Simulation summary

With ωB97X-D3(BJ), we obtain for the transition state of the gas-phase oxidative addition Rh(Me-amd)(CO) + NH3 → RhH(Me-amd)(NH2)(CO) (singlet path; Me-amd: N,N'-dimethylacetamidinate) an imag. freq. (abs. value) of 860 cm⁻¹ and a sum of Hirshfeld atomic charges Σq over the fragment from reactant 1 of 0.14 e. With ωB97X-D3(BJ), we obtain for the first-order saddle point on the gas-phase ligand-exchange pathway from WF₆ + Al(C₂H₅)₃ to W(C₂H₅)F₅ + Al(C₂H₅)₂F (reaction path with 2S+1 = 1) an imag. freq. (abs. value) of 130 cm⁻¹ and a sum of Hirshfeld atomic charges Σq over the fragment from reactant 1 of 0.20 e. With ωB97X-D3(BJ), we obtain for the MoCl₅ + SiH(OSiH₃)₃ → MoHCl₄ + SiCl(OSiH₃)₃ transition state (gas phase) (doublet path; second reactant: a molecular model of a hydride; surface modeled: silica) an imag. freq. (abs. value) of 120 cm⁻¹, an internuclear distance R(Mo–Si) of the additional bond between the two reactant fragments of 3.15 Å, an order of the additional molybdenum-silicon bond between the two reacting species from Mayer analysis of 0.21, a sum of Hirshfeld atomic charges Σq over the fragment from reactant 1 of 0.05 e and a sum of atomic spin populations over the first reactant of 1.01. With ωB97X-V, we obtain for the first-order saddle point on the gas-phase ligand-exchange pathway from MoOCl₄ + Zn(C₂H₅)₂ to MoO(C₂H₅)Cl₃ + Zn(C₂H₅)Cl (reaction path with 2S+1 = 1) an imag. freq. (abs. value) of 67 cm⁻¹, an internuclear distance R(Cl–Zn) of the additional bond between the two reactant fragments of 2.49 Å, an order of the additional chlorine-zinc bond between the two reacting species from Mayer analysis of 0.27 and a sum of Hirshfeld atomic charges Σq over the fragment from reactant 1 of 0.02 e. Calculations on the first-order saddle point on the gas-phase ligand-exchange pathway from SiH₃N(CH₃)₂ + Al(CH₃)₂Cl to SiH₂ClN(CH₃)₂ + AlH(CH₃)₂ (reaction path with 2S+1 = 1) with ωB97X-D3(BJ) yield an imag. freq. (abs. value) of 83 cm⁻¹, an internuclear distance R(Si–Al) of the additional bond between the two reactant fragments of 2.95 Å, an order of the additional silicon-aluminum bond between the two reacting species from Mayer analysis of 0.13 and a sum of Hirshfeld atomic charges Σq over the fragment from reactant 1 of 0.01 e. Calculations on the transition state of the gas-phase ligand exchange WO2Cl2 + SiH3N(CH3)2 → WO2(N(CH3)2)Cl + SiH3Cl (singlet path) with ωB97X-D3(BJ) yield an imag. freq. (abs. value) of 78 cm⁻¹ and a sum of Hirshfeld atomic charges Σq over the fragment from reactant 1 of -0.10 e. With ωB97X-D3(BJ), we obtain for the first-order saddle point on the gas-phase ligand-exchange pathway from MoO₂I₂ + SiH₂Cl₂ to MoH(O)₂I + SiHCl₂I (reaction path with 2S+1 = 1) an imag. freq. (abs. value) of 116 cm⁻¹, an internuclear distance R(Mo–Si) of the additional bond between the two reactant fragments of 3.28 Å, an order of the additional molybdenum-silicon bond between the two reacting species from Mayer analysis of 0.17 and a sum of Hirshfeld atomic charges Σq over the fragment from reactant 1 of 0.04 e. Calculations on the transition state of the gas-phase ligand exchange WOCl4 + Si2H6 → WH(O)Cl3 + SiH3SiH2Cl (singlet path) with ωB97X-D3(BJ) yield an imag. freq. (abs. value) of 139 cm⁻¹, an internuclear distance R(W–Si) of the additional bond between the two reactant fragments of 3.12 Å, an order of the additional tungsten-silicon bond between the two reacting species from Mayer analysis of 0.19 and a sum of Hirshfeld atomic charges Σq over the fragment from reactant 1 of -0.01 e. With ωB97X-D3(BJ), we obtain for the SiH₂I₂ + CH₃OH → SiHI₂OCH₃ + H₂ TS (protolysis, gas phase) (reaction path with 2S+1 = 1) an imag. freq. (abs. value) of 1350 cm⁻¹, an internuclear distance R(Si–H) of the additional bond between the two reactant fragments of 1.88 Å, an order of the additional silicon-hydrogen bond between the two reacting species from Mayer analysis of 0.18 and a sum of Hirshfeld atomic charges Σq over the fragment from reactant 1 of -0.16 e. Calculations on the transition state of the gas-phase ligand exchange Cu(Me-amd) + Si2H6 → CuH + CH3NC(CH3)N(CH3)SiH2SiH3 (singlet path; Me-amd: N,N'-dimethylacetamidinate) with ωB97X-D3(BJ) yield an imag. freq. (abs. value) of 124 cm⁻¹, a d(Cu–Si) of the shorter extra bond linking the two reactants of 2.34 Å, a Cu–Si Mayer bond order (shorter extra bond linking the reactants) of 0.45, a Cu···Si separation in the longer of the additional bonds joining the reactants of 2.46 Å, a Mayer BO (Cu-Si, longer additional reactant–reactant bond) of 0.32 and an internuclear distance R(Cu–H) of the additional bond between the two reactant fragments of 1.71 Å. Calculations on the transition structure for forming ScCl₂ and CH₃Cl from ScCl₃ and CH₃ by gas-phase abstraction (reaction path with spin multiplicity 2) with ωB97X-D3(BJ) yield an imag. freq. (abs. value) of 618 cm⁻¹, an internuclear distance R(Sc–C) of the additional bond between the two reactant fragments of 3.85 Å, an order of the additional scandium-carbon bond between the two reacting species from Mayer analysis of 0.20, a sum of Hirshfeld atomic charges Σq over the fragment from reactant 1 of -0.09 e and a sum of atomic spin populations over the first reactant of 0.57. With ωB97X-D3(BJ), we obtain for the transition state for the gas-phase silylation reaction MoO₂I₂ + SiH₄ → MoO₂(SiH₃)I + HI (reaction path with 2S+1 = 1) an imag. freq. (abs. value) of 204 cm⁻¹, an internuclear distance R(Mo–H) of the additional bond between the two reactant fragments of 2.14 Å, an order of the additional molybdenum-hydrogen bond between the two reacting species from Mayer analysis of 0.16 and a sum of Hirshfeld atomic charges Σq over the fragment from reactant 1 of -0.05 e. With ωB97X-D3(BJ), we obtain for the transition structure for forming Al(CH₃)₂ and NH₃ from AlH(CH₃)₂ and NH₂ by gas-phase abstraction (reaction path with spin multiplicity 2) an imag. freq. (abs. value) of 1301 cm⁻¹, an internuclear distance R(Al–N) of the additional bond between the two reactant fragments of 1.94 Å, an order of the additional aluminum-nitrogen bond between the two reacting species from Mayer analysis of 0.57, a sum of Hirshfeld atomic charges Σq over the fragment from reactant 1 of 0.00 e and a sum of atomic spin populations over the first reactant of 0.67. Calculations on the TS for gas-phase activation of Si₂H₆ by Ru(CO)₄ via oxidative addition to form Ru(SiH₃)₂(CO)₄ (reaction path with 2S+1 = 1) with ωB97X-D3(BJ) yield an imag. freq. (abs. value) of 437 cm⁻¹ and a sum of Hirshfeld atomic charges Σq over the fragment from reactant 1 of 0.09 e. With ωB97X-D3(BJ), we obtain for the transition state of the gas-phase protolysis Mo(CH2CHCH2)Cp(CO)2 + CH3OH → Mo(CH2CHCH2)(CH3O)(CO)2 + CpH (singlet path) an imag. freq. (abs. value) of 888 cm⁻¹ and a sum of Hirshfeld atomic charges Σq over the fragment from reactant 1 of 0.05 e. With ωB97X-D3(BJ), we obtain for the transition state of the gas-phase reaction Si(CH3)2(N(CH3)2)2 + Si(OH)(OSiH3)3 → Si(CH3)2(N(CH3)2)(OSi(OSiH3)3) + HN(CH3)2 (singlet path; second reactant: a molecular model of a lone silanol; surface modeled: silica) an imag. freq. (abs. value) of 88 cm⁻¹ and a sum of Hirshfeld atomic charges Σq over the fragment from reactant 1 of 0.40 e.